DFT results

Li2Zn2AsP in P-4m2 by HSEsol (remark: doubtful: it includes the strain energy of another functional's geometry) => alloy formation enthalpy from the F-43m parent compounds LiZnP and LiZnAs 3.499 meV/atom
Li4Zn4AsP3 in P-43m by LAK (remark: doubtful: it includes the strain energy of another functional's geometry) => alloy formation enthalpy from the F-43m parent compounds LiZnP and LiZnAs 3.436 meV/atom